First-principles data

When tetragonal MoSi₂(110)/TiN(111) CSL heterointerface (N-terminated TiN) with interstitial O (A = 0.71 nm² per solute, coincidence lattice of 4:9 surface meshes, azimuthal rotation 0.1°, TiN strained by 0.9% and 0.6%) is calculated with DFT-r2SCAN (remark: this method missed its lab check; an idealized interface, with no sites tried inside the TiN; the fracture surfaces are metastable), the Rice-Wang change in the work of separation per solute atom (negative if embrittling) (solute on the TiN fracture surface) is 1.73 eV and the change in the work of separation per area (solute on the TiN fracture surface) is 0.39 J/m².
We ran DFT-r2SCAN on N at the coincidence interface of Cu(111) with β-Si3N4(0001) (one solute atom per 0.50 nm², matched at 9:1 surface cells, rotated by 0°, Si3N4 strained by -0.3% and -0.3%) (remark: this method missed its lab check; an idealized interface, with no sites tried inside the Si3N4; may not be fully relaxed; the conductor would break within itself first; the fracture surfaces are metastable) and found that its Rice-Wang change in the work of separation per solute atom (negative if embrittling) (solute on the Cu fracture surface) is 0.61 eV and its change in the work of separation per area (solute on the Cu fracture surface) is 0.20 J/m².
When S substituting for Al at the Σ5 (310)[001] symmetric tilt grain boundary in NiAl with the CsCl structure (one impurity atom per 0.78 nm²) is calculated with RPBE (remark: not checked against measurements; a lower, rearranged form isn't counted), the Rice-Wang change in the work of separation per solute atom (negative if embrittling) (solute left where the cleavage finds it) is -1.07 eV.
When B at the Mo/TiN coincidence phase boundary, (110) plane of Mo against the N-terminated (111) plane of TiN (A = 0.98 nm² per solute, coincidence lattice of 14:13 surface meshes, azimuthal rotation 0.8°, TiN strained by 0.2% and -2.7%) is calculated with DFT-PBEsol (remark: the same calculation in r2SCAN missed its lab check; an idealized interface, with no sites tried inside the TiN; the fracture surfaces are metastable), the Rice-Wang change in the work of separation per solute atom (negative if embrittling) (solute on the TiN fracture surface) is -3.05 eV.
When Ti at the Σ9 (114)[1-10] symmetric tilt grain boundary in fcc Cu (one solute atom per 1.08 nm²) is calculated with DFT-PBEsol (remark: only its sign in r2SCAN was checked against measurements), the Rice-Wang change in the work of separation per solute atom (negative if embrittling) (solute left where the cleavage finds it) is 0.40 eV.
We ran DFT-r2SCAN on S on the Si site at the (101) twin boundary in C54 TiSi₂ (1 solute atom per 0.80 nm², axes chosen with a < b < c) (remark: not checked against measurements; the host has moments that may be an artifact) and found that its Rice-Wang change in the work of separation per solute atom (negative if embrittling) (solute at its most stable site on either fracture surface) is -2.27 eV, its change in the work of separation per area (solute at its most stable site on either fracture surface) is -0.45 J/m² and its free-surface segregation energy from a substitutional site in bulk TiSi2 (negative if bound) (solute at its most stable site on either fracture surface) is -2.10 eV.
We ran DFT-PBEsol on S substituting for Co at the coincidence interface of Si-terminated CoSi2(111) with N-terminated wurtzite AlN(000-1) (A = 1.10 nm² per solute, coincidence lattice of 9:13 surface meshes, azimuthal rotation 13.9°, AlN strained by 0.7% and 0.7%) (remark: the same calculation in r2SCAN missed its lab check; an idealized interface, with no sites tried inside the AlN; the conductor would break within itself first) and found that its Rice-Wang change in the work of separation per solute atom (negative if embrittling) (solute on the CoSi2 fracture surface) is -1.75 eV.
We ran RPBE on interfacial C at coincident Ir(111)/TiN(001) (A = 1.02 nm² per solute, coincidence lattice of 16:11 surface meshes, azimuthal rotation 4.3°, TiN strained by 3.6% and 0.3%) (remark: the same calculation in r2SCAN missed its lab check; an idealized interface, with no sites tried inside the TiN) and found that its Rice-Wang change in the work of separation per solute atom (negative if embrittling) (solute on the TiN fracture surface) is 1.83 eV.